Within PBE, NiRu₂ (112̄0) in No. 164 (d_slab = 6.6 Å) is found to have a vacuum work function of 4.5 eV.
Within PBE, InSc₂N₃ (101̄0) in No. 164 (d_slab = 5.6 Å) is found to have a vacuum work function of 2.2 eV.
When the (110) surface of W (Im-3m) is measured, the work function is 5.22 eV (single crystal, (110) face, field emission). wolfram (110) (d_slab = 11.2 Å) was studied in PBEsol, where its vacuum work function equals 4.9 eV.
C14 Laves phase Cu₃Mg₂Si (101̄0) (d_slab = 8.6 Å) was studied in PBEsol, where its vacuum work function equals 4.0 eV.
Within PBE, orthorhombic nickel monogermanide (100) (d_slab = 5.3 Å) is found to have a vacuum work function of 4.4 eV.
Within PBE, a (001) thin film of Au₂Nb₃ (roughly 8 Å in thickness, outermost Au sites occupied by Hg) is found to have a vacuum work function of 4.5 eV.
When the (111) surface of Ni (Fm-3m) is measured, the work function is 5.22 eV (fcc, single crystal, (111) face, thermionic emission). Within PBE, nickel (111) (d_slab = 17.8 Å) is found to have a vacuum work function of 5.1 eV.
The (100) surface of CoNiCu in Imm2 (6.2 Å film) was studied in PBEsol, where its vacuum work function equals 4.6 eV.
A nanosheet of Ta₂PdS₄Se₂ in No. 12 (1L) was studied in PBE+D3(BJ), where its vacuum work function equals 5.5 eV.
Substitutional calcium on the indium site in a sheet of InBiSe₃ (biaxially strained in plane by -0.8%, doped at 1 in 7) was studied in r2SCAN (remark: doubtful), where its vacuum work function equals 6.6 eV.
Within PBEsol, the (010) surface of PtPdGe2 in Pmc21 (12.3 Å film) is found to have a vacuum work function of 4.8 eV.
The (110) surface of NbWCr2N2 in P4mm (8.5 Å film) was studied in LDA (remark: doubtful), where its vacuum work function equals 4.3 eV.